Simulation summary

formula, symmetry, theory, compression modulus [GPa]
Pd₃Ge₄, C2/m, MACE-MPA-0 (machine-learned potential), 106
Sc4AlC2Pb, P-6m2, DFT-PBEsol, 94
Ti₅MnRh₄, P4/mmm, PET-OMat-S (machine-learned potential), 181
Sr₂ScNbO₆, Fm-3m, SevenNet-l3i5 (machine-learned potential), 151
MnGa₂Al₆, P-62m, DFT-PBEsol, 92
NbIr2Co, Ama2, PET-OMat-S (machine-learned potential), 276
YSc₄Ru₅, P4/mmm, MACE-MPA-0 (machine-learned potential), 131
ZrIr₂SiGe, I4mm, PET-OMat-S (machine-learned potential), 185
BeCo₂Si, P4/mmm, vdW-DF2, 190
Ag₂Te₃, Fdd2, MACE-MPA-0 (machine-learned potential), 24
Li2GeSe3, Cc, PET-OMAD-S (machine-learned potential), 28
Pd₂Ga, C2/m, PET-OMat-S (machine-learned potential), 139